Calculated properties

Calculations on Ir on B's site in Al7BN8 in Cm (an ordered alloy) with r2SCAN (remark: this charge state isn't settled) yield a Q$_{Bader}$(Ir), q = -1 of 0.54 e and a Q$_{Bader}$(Ir), q = -2 of 0.02 e.